Calculated properties

Compound, Case, Theory, Nearest-neighbor O-Rh distance (shortest) [angstrom], q_Bader(O solute) [e], Expansion normal to the boundary relative to the clean boundary [angstrom]
O-decorated Σ9 (221)[1-10] symmetric tilt grain boundary in fcc Rh, "interstitial solute, 1.15×10¹⁴ atoms/cm²", r²SCAN, 2.04, -0.88, 0.06